formula, symmetry, system, method, remark, result
tungsten sulfide selenide (WSeS), "P-6m2, no. 187", +2.4% biaxial (0001) strain at constant perpendicular cell length, PBE+D3(BJ), -, m_h* (harmonic average over directions) 0.711 m0; total energy per atom referenced to zero strain 17.18 meV per atom; average in-plane stress (tensile positive) 5.934 GPa
ZrHfBa2O6, "P4/mmm, no. 123", -, vdW-DF, doubtful, m_h* (harmonic average over directions) 1.237 m0
barium difluoride (BaF2), "Pnma, no. 62", lattice fixed to that of PbF2, GGA-PBEsol, doubtful, m_h* (harmonic average over directions) 1.922 m0
Hf2LaNaO6, "I-42m, no. 121", -, GGA-PBEsol, -, m_h* (harmonic average over directions) 1.141 m0
CoHfO3, R-3, -, GGA-PBE, doubtful: the gap is so narrow that the bands may be inverted, m_h* (harmonic average over directions) 5.721 m0
NbSnBaKO6, "F-43m, no. 216", -, GGA-PBEsol, doubtful, m_h* (harmonic average over directions) 1.325 m0
Sb4S2TeSeI4, Pm, +2.4% shear strain between [010] and [100], PBE+D3(BJ), -, m_h* (harmonic average over directions) 1.627 m0; total energy per atom referenced to zero strain 0.349 meV per atom; τ 0.156 GPa
TaAlPb2O6, "P4/mmm, no. 123", -, GGA-PBEsol, -, m_h* (harmonic average over directions) 0.470 m0